{"compound": "aqueous [NbO(C₂H₄NO₂)(OH)₃]⁻ ion", "system": "distorted octahedral, singlet, ligand bound by 1 amine N and 1 carboxyl O; ligand, in any protonation state: glycinate", "method": "B3LYP-D4/C-PCM with no outer waters", "d(Nb–O_carboxyl) [Å]": 2.258, "Nb–N(amine) distance [Å]": 2.343, "Nb–O_oxo distance [Å]": 1.749, "length of the shortest Nb–OH bond [Å]": 1.965, "maximum Nb–O bond length to a hydroxide ligand [Å]": 2.015}